Simulation summary

| crystal | symmetry | functional | result |
|---|---|---|---|
| tetragonal barium titanate | - | r²SCAN + spin-orbit coupling | valence spin splitting 0.00 meV; conduction spin splitting 0.00 meV |
| La3Au2Ge4 | C2/m | DFT (r2SCAN) | reflectance (450 nm) 44 %; reflectance (550 nm) 46 %; reflectance (633 nm) 48 %; reflectance (650 nm) 49 % |
| Cu2 Ni1 Pd3 | #65 | DFT (r2SCAN) | energy of formation -0.1 eV per atom |
| PuSn3 | Pm-3m | DFT (r2SCAN) | electrons per atom (filled shells, Pu 6d) 2.6; band centre from the Fermi level (filled shells, Pu 6d) -3.67 eV; electrons per atom (filled shells, Pu 5f) 5.6; band centre from the Fermi level (filled shells, Pu 5f) -0.83 eV; electrons per atom (filled shells, Sn 5s) 1.4; band centre from the Fermi level (filled shells, Sn 5s) -7.14 eV |